## 4H-SiC [P63mc], S on C's site next to a vacancy of Si, 4H polytype, charge -1, spin 1/2, on the hexagonal site of C and the quasi-cubic site of Si, about C1 symmetry, nucleus: Si with 4 C at 1.84 to 1.89 Å, 1.84 Å from the atom with the most spin
HSE06 hybrid DFT results
Voronoi atomic spin population ρ: 0.008 electrons
site-projected net spin of s character (PAW sphere): -0.004 electrons
N_p↑ − N_p↓ in the atom's PAW sphere: -0.009 electrons
d-projected spin magnetization within the atom's PAW sphere: 0.011 electrons